DFT (LDA) run on hafnium trisulfide (HfS3) in P21/m, No. 11, uniaxial [100] strain of +3% finished: average electron effective mass = 0.57 m_e
SCAN run on Sb4S3Se3, nanosheet, strained +4% along both in-plane axes finished: average electron effective mass = 0.18 m_e
DFT-r2SCAN run on Li2Ti7Nb6O30 in P3 (remark: doubtful) finished: average electron effective mass = 2.10 m_e
HISS run on C9H11ClN2O in P-1, No. 2, external pressure of 0.5 GPa (remark: doubtful) finished: average electron effective mass = 4.41 m_e
DFT-r2SCAN run on silver thioarsenate (Ag3AsS4) in Pmn21, No. 31, under +4.5% shear between [100] and [010] (remark: doubtful: the cell may not be fully relaxed) finished: average electron effective mass = 0.17 m_e
rVV10 run on C5H3I2N in Fmm2, No. 42, uniaxial [100] strain of +0.75% finished: average electron effective mass = 0.86 m_e
DFT-HSE06 run on orthorhombic tridymite (silica) in C2221, No. 20, uniaxial [100] strain of +2% finished: average electron effective mass = 0.56 m_e [lab value: SiO2 (amorphous): electron mass 0.5 m_e (film, tunnelling effective mass, thermally grown thin oxide, Fowler-Nordheim tunnelling)]
r2SCAN+D3(BJ) run on Ga3AlPAs3 in P3m1, No. 156 finished: average electron effective mass = 0.16 m_e
DFT-r2SCAN run on PbTaNO2 in P4mm, No. 99, lattice fixed to that of CaTaNO2 (remark: doubtful) finished: average electron effective mass = 0.59 m_e
HSE06+D3 run on Ge2H2Cl4 in P21/c, No. 14 finished: average electron effective mass = 2.23 m_e
DFT-r2SCAN run on CaC2-III in C2/m finished: average electron effective mass = 0.52 m_e
r2SCAN+D3(BJ) run on C2MgN2Se2 in P21/c finished: average electron effective mass = 1.25 m_e
DFT (LDA) run on β-PbO in Pbcm, at 4 GPa finished: average electron effective mass = 0.26 m_e
DFT-HSE06 run on CaP2O4 in I4/mmm, No. 139 finished: average electron effective mass = 0.32 m_e
rVV10 run on SiSn in P3m1, No. 156 finished: average electron effective mass = 0.12 m_e
DFT-HSE06 run on N-niobium pentoxide, +3% (100) biaxial strain finished: average electron effective mass = 0.67 m_e [lab value: unstrained Nb2O5 (phase not stated): electron mass 3 m_e (density-of-states)]
rVV10 run on C17H15NO4 in P1, No. 1, +1% (001) biaxial strain (remark: doubtful) finished: average electron effective mass = 5.11 m_e
WC run on AuInGeS4 in I-4, No. 82 finished: average electron effective mass = 0.17 m_e
DFT (LDA) run on Li6PO5Br in F-43m, +1.5% biaxial strain in the (001) plane finished: average electron effective mass = 0.55 m_e
DFT-PBEsol run on BeZn2Se2Te in P3m1, No. 156, +0.75% (10-10) biaxial strain finished: average electron effective mass = 0.12 m_e
DFT-HSE06 run on RbKZnTe in F-43m finished: average electron effective mass = 0.38 m_e
DFT-r2SCAN run on red lead (Pb3O4) in Pbam, No. 55 finished: average electron effective mass = 0.55 m_e
DFT-r2SCAN run on cesium bismuth telluride (CsBi4Te6) in C2/m, No. 12, +2% biaxial strain parallel to (100), zero out-of-plane strain finished: average electron effective mass = 0.39 m_e
rev-vdW-DF2 run on BaP2O4H4 in Ccce, No. 68, uniaxial [001] strain of +0.5% finished: average electron effective mass = 0.74 m_e